Computed values

Q: What does r2SCAN+rVV10 give for a gain peak (mostly the free O-H stretch of hydrogen-bonded OH2 bonded to La) in the infrared difference spectrum (after less before, reacting groups only, field normal to the surface, 20 cm-1 line width) of the step La-O-H* + Hf(NMe2)4 → La-O-Hf(NMe2)3* + HNMe2 (earlier: LaCp3 binds at O-H and loses Cp as CpH, then H2O replaces the grafted group's Cp with OH, releasing CpH (twice)) on α-cristobalite SiO2(101) surface with 4.9 single silanol groups per nm² (1.6 nm² per periodic cell) (remark: not checked against measurements; other bonds also changed, which the equation doesn't show; the product may have lower forms)?
A: The IR band strength gained per cell, quoted for a single line with the same peak height is 19 km/mol.